We ran HSE06 on NaAsSeTe (P3m1) and found that its theoretical band gap Eg is 0.85 eV.
When Sn₇Si₅ (P3m1) (at 1.5 GPa) is calculated with PBEsol, the lattice parameter along the a axis is 4.207 Å, the c is 21.32 Å, the mass per unit volume is 4.936 g/cm^3, the mean distance to the closest neighbouring atom is 2.568 Å, the minimum distance from Sn to its nearest neighbors is 2.577 Å and the longest center-to-vertex distance in the Sn coordination polyhedron is 2.759 Å.
We ran revPBE on AgAuMg₂ (Fm3̄m) (biaxial ε∥ = -1.5%, (111) plane) (remark: doubtful) and found that its elastic strain energy is 3.574 meV atom⁻¹.
We ran PBEsol on AgYLiP₂ (Pmmm) (+2% [010] uniaxial strain, lateral dimensions fixed) and found that its mean distance to the closest neighbouring atom is 2.513 Å, its minimum distance from P to its nearest neighbors is 2.214 Å and its longest center-to-vertex distance in the P coordination polyhedron is 2.214 Å.
We ran PBEsol on LiCuGa2S4 (C2) (remark: doubtful) and found that its theoretical band gap Eg is 1.65 eV.
We ran revTPSS on GaIn₂As₃ (I4̄m2) and found that its mean atomic volume is 26.6 Å³ per atom.
We ran r2SCAN on Ti3TaAl8 (Imm2) (+2% biaxial strain in the (010) plane) and found that its theoretical band gap Eg is 0.00 eV.
We ran PBEsol on NiMnNa₂O₄ (I4̄m2) (biaxial ε∥ = -2.4%, (100) plane) and found that its mean atomic volume is 9.5 Å³ per atom.